Calculated properties

According to DFT-PBEsol, orthorhombic Sc1 Si2 (Cmcm) has a D(E) averaged from about 0.2 eV below to about 0.2 eV above EF of 0.363 states/eV per atom, a G_Hill of 81.89 GPa, a polycrystalline Young's modulus (Hill) of 193.2 GPa, a ν (Hill average) of 0.180, a longitudinal wave velocity of the polycrystalline aggregate of 7.787 km/s and a transverse wave speed cT in a polycrystalline solid of 4.867 km/s.

According to optPBE-vdW, monoclinic Pd2 Pt1 Sn4 (C2/m) has a D(E) averaged from about 0.2 eV below to about 0.2 eV above EF of 0.401 states/eV per atom.

At the MS0 level, monoclinic Ge3 Si1 W1 Zr1 (C2) shows a D(E) averaged from about 0.2 eV below to about 0.2 eV above EF of 0.252 states/eV per atom.

At the DFT-r2SCAN level, hexagonal Cu6 Nb1 Y2 (P6/mmm) shows a D(E) averaged from about 0.2 eV below to about 0.2 eV above EF of 0.633 states/eV per atom.

At the vdW-DF2 level, MnFe2CoNi (Fmm2) (-1% uniaxial strain along [010]) shows a D(E) averaged from about 0.2 eV below to about 0.2 eV above EF of 1.265 states/eV per atom, a spin polarization near the Fermi level of -2.60 % and a max. atomic spin moment ms of 2.094 μ_B.

At the DFT-PBEsol level, tetragonal In1 Mg1 Sb1 Sn1 (P4mm) ([001] axis strained uniaxially by -1.5%) (remark: doubtful) shows a D(E) averaged from about 0.2 eV below to about 0.2 eV above EF of 0.443 states/eV per atom, a mean magnitude of the group velocity on the Fermi surface of 9.383 10⁵ m/s and an elastic strain energy of 0.768 meV atom⁻¹.

According to r²SCAN+SOC, Ag2B (P63/mmc) has a D(E) averaged from about 0.2 eV below to about 0.2 eV above EF of 0.349 states/eV per atom.

As measured, Ni (fcc, Fm-3m) has an ordered moment of 0.6 μB (for Ni, 0 K, neutron diffraction). According to DFT-r2SCAN, cubic Ni (Pm-3n) has a D(E) averaged from about 0.2 eV below to about 0.2 eV above EF of 1.955 states/eV per atom, a spin polarization near the Fermi level of -85.87 % and a max. atomic spin moment ms of 0.759 μ_B.

According to DFT (LDA), MgMnSi (P4/nmm) has a D(E) averaged from about 0.2 eV below to about 0.2 eV above EF of 0.558 states/eV per atom, a spin polarization near the Fermi level of 1.33 % and a max. atomic spin moment ms of 1.761 μ_B.

According to DFT-HSE06, tetragonal Al3 Mo2 (I4/mmm) (under biaxial strain of -1.2% in the (001) plane) has a D(E) averaged from about 0.2 eV below to about 0.2 eV above EF of 0.333 states/eV per atom, an elastic strain energy of 4.464 meV atom⁻¹ and a mean in-plane stress (negative in compression) of -3.820 GPa.

According to GAM, tetragonal Cu1 Pd5 Ti2 (I4/mmm) (same cell size and shape as Mn2Pd5Cu) has a D(E) averaged from about 0.2 eV below to about 0.2 eV above EF of 1.184 states/eV per atom, a spin polarization near the Fermi level of 82.75 % and a max. atomic spin moment ms of 0.519 μ_B.

According to optB88-vdW, orthorhombic C1 Sr3 (Cmme) (under 2 GPa pressure) has a D(E) averaged from about 0.2 eV below to about 0.2 eV above EF of 1.001 states/eV per atom.